Calculated properties

compound  symmetry  theory  permittivity at 633 nm (ε1)  permittivity at 633 nm (ε2)
orthorhombic Ca₇In₃N₂  Cmmm  DFT-r2SCAN  5.8  9.8
tetragonal CaCoNiB₂  I4̄m2  DFT-r2SCAN  -1.4  14